Simulation summary

| Compound | Space group | Case | Method | Remark | Result |
|---|---|---|---|---|---|
| NiSc2S4 | C2/m | - | rVV10 | not the ground state | volume 19.5 Å³ per atom |
| L12 PtCu3 | - | [110] axis strained by +3%, remaining dimensions unchanged | r2SCAN | - | minimum optical phonon frequency ω_min at the Γ point (imaginary modes negative) 126.7 cm^-1 |
| tetragonal Ca3BeN2O | P4/mmm | - | PBEsol | - | calculated lowest direct band-gap energy E_dir 1.362 eV |
| monoclinic Mg2Zn2S3Se | Pm | - | PBEsol | without LO-TO splitting | highest phonon wavenumber at q = 0 (without LO–TO splitting) 352 cm^-1 |
| scheelite LuNbO4 | I41/a | - | r2SCAN+rVV10 | - | harmonic mean of the directional hole effective masses 2.007 m0 |
| tetragonal silver gallium aluminum selenide Ag2GaAlSe4 | I-42m | - | r2SCAN | without LO-TO splitting | highest phonon wavenumber at q = 0 (without LO–TO splitting) 364 cm^-1 |
| monoclinic Cd2Zn2S3Se | Pm | - | HISS+SOC | - | calculated energy gap 2.79 eV |
| orthorhombic strontium magnesium silicide SrMgSi | Pnma | - | r2SCAN | - | a-axis lattice constant 7.817 Å; cell length b 4.606 Å; cell parameter along the c axis 8.454 Å; density ρ 3.055 g/cm³; average nearest-neighbor distance 2.940 Å; average distance from Si to its 9 nearest neighbors 3.100 Å |
| B1 InSe | - | - | LDA | - | volume 23.9 Å³ per atom |
| cubic Mn-Ru-Ni-Al compound MnRuNiAl | F-43m | [001] axis strained by +2.25%, remaining dimensions unchanged | r2SCAN+rVV10 | - | total magnetic moment per atom 1.02 μ_B/atom |
| InGa2As3 | Pmm2 | - | HSE06 | - | calculated lowest direct band-gap energy E_dir 0.842 eV |
| tetragonal Sc-Ag compound Sc2Ag3 | I4/mmm | - | MS2 | - | DOS within ~0.2 eV of EF 0.612 states/eV per atom |
| tetragonal barium palladium silicide BaPdSi3 | I4mm | - | OFR2 | - | volume 19.6 Å³ per atom |
| monoclinic LuAlBr4Cl2 | C2 | - | GAM | doubtful: it includes the strain energy of another functional's geometry | LuAlCl6–LuAlBr6 mixing energy (C2 endmembers as reference) 2.679 meV/atom |
| ScTi3 | P63/mmc | - | HSE06 | - | volume 18.8 Å³ per atom |
| InGaB2N4 | Amm2 | - | r2SCAN | - | volume 9.3 Å³ per atom |
| Lu3NbO7 | Cmcm | - | PBEsol | - | incompressibility 157 GPa |
| ZnCd4SSe4 | Imm2 | +4.5% shear strain between [100] and [010] | PBEsol | without LO-TO splitting | highest phonon wavenumber at q = 0 (without LO–TO splitting) 267 cm^-1 |
| BaTeBr | Immm | - | PET-OMAD-S+D3(BJ) (machine-learned potential) | without LO-TO splitting | highest phonon wavenumber at q = 0 (without LO–TO splitting) 139 cm^-1 |
| orthorhombic strontium cadmium silicide Sr2CdSi | Amm2 | - | PBEsol | - | incompressibility 34 GPa |
| monoclinic Rh-Pt compound RhPt5 | C2/m | [100] axis strained by +3.6%, remaining dimensions unchanged | r2SCAN | without LO-TO splitting | highest phonon wavenumber at q = 0 (without LO–TO splitting) 186 cm^-1 |
| rhombohedral lithium niobium oxide LiNbO2 | R3m | - | r2SCAN | - | a-axis lattice constant 2.895 Å; cell parameter along the c axis 15.88 Å; density ρ 5.699 g/cm³; average nearest-neighbor distance 2.105 Å |
| AgCu2Al | I4/mmm | - | PBEsol | - | volume 13.4 Å³ per atom |
| monoclinic TlNaTeBr4Cl2 | C2 | - | HSE12 | - | volume 36.2 Å³ per atom |
| trigonal titanium vanadium aluminum carbide Ti3VAl2C2 | P3m1 | - | WC | doubtful: it includes the strain energy of another functional's geometry | E_form -0.74 eV atom⁻¹ |
| tetragonal Cd-Cu compound Cd5Cu | P4/mmm | - | r2SCAN | - | volume 19.6 Å³ per atom |
| NiPd2In3 | P-3m1 | - | SevenNet-0 (machine-learned potential) | - | C44 6.81 GPa; Voigt-Reuss-Hill Poisson ratio ν_VRH 0.460; longitudinal sound speed in the polycrystalline material 3.571 km s⁻¹; vt (polycrystal) 0.969 km s⁻¹; Debye temperature ΘD from the average sound velocity 127.3 K |
| hexagonal Nb4TiCN4 | P-6m2 | - | HSE06 | - | E_form -1.12 eV atom⁻¹ |
| monoclinic ScTeBr | C2/m | - | HSE06+D3(BJ) | - | E_form -1.59 eV atom⁻¹ |
| rhombohedral Li2Cd2PAs | R3m | - | r2SCAN | - | calculated energy gap 0.73 eV |
| Fr2MoOI5 | I4mm | - | LAK | not the ground state | largest atomic spin magnetic moment 0.903 μB |
| trigonal tantalum titanium carbide TaTi5C3 | P31m | - | PET-OMAD-S (machine-learned potential) | - | minimum optical phonon frequency ω_min at the Γ point (imaginary modes negative) 178.1 cm^-1 |